Simulation summary

Task: estimate the rev-vdW-DF2 result for Au1 In1 Ni1 Pd1 (Pmmm).
Answer: V/N 15.7 Å^3/atom